Simulation summary

According to DFT-HSE06, trigonal Ba4BN3H2 (space group P-3m1, no. 164) has a net magnetic moment μ of 0.00 Bohr magnetons per atom.
At the DFT-r2SCAN level, CaPO3F (space group P21/m) shows a calculated density of 2.91 g cm⁻³ and a cohesive energy of 5.53 eV per atom.